Simulation summary

Crystal, Symmetry, Case, Theory, Result
ordered Hf0.5Ti0.5Si2, "Amm2, no. 38", uniaxially strained by -1.2% along [100], PBEsol, a-axis length 3.556 Å; cell length b 3.598 Å; c-axis lattice parameter 13.93 Å; crystal density 6.314 g/cm3; average nearest-neighbor distance 2.511 Å; distance from silicon to the closest atom in its first coordination shell 2.391 Å
ordered Sn0.5Ge0.5N, "Ima2, no. 46", -3% (010) biaxial strain, PBE, a-axis length 5.537 Å; cell length b 7.958 Å; c-axis lattice parameter 4.999 Å; crystal density 6.614 g/cm3; average nearest-neighbor distance 1.951 Å; distance from nitrogen to the closest atom in its first coordination shell 1.826 Å